Simulation summary

In the lab, unstrained La2O3 (hexagonal, P-3m1) shows a = 3.94, c = 6.13 Å and a density of 6.51 g/cm³ (X-ray). Within DFT (r2SCAN), A-lanthanum(III) oxide (under biaxial strain of -0.8% in the (0001) plane) is found to have a lattice constant a of 3.900 Å, a lattice constant c of 6.182 Å, a density of 6.646 g/cm³, a mean distance to the nearest neighbour of 2.423 Å, a shortest distance from La to its first shell of neighbours of 2.350 Å and a longest distance from La to its first shell of neighbours of 2.718 Å.